First-principles data

At the r2SCAN meta-GGA level, an O atom (bonded to 2 Ga and 2 Zn; 3.70 Å from the defect) at an O vacancy holding one H (charge +1; as H on metal; the missing O was bonded to 2 In, 1 Ga and 1 Zn; nearest metals Ga at 1.8 Å, Zn at 2.2 Å, In at 2.6 Å, In at 2.8 Å and Ga at 3.3 Å) in amorphous InGaZnO4 generated with a cooling rate of 270 K/ps (remark: such values missed their lab check; a learned potential made the glass) shows a C_Q (e²qQ/h) of ¹⁷O of 2.67 MHz and an asymmetry parameter of the nuclear quadrupole interaction of 0.70.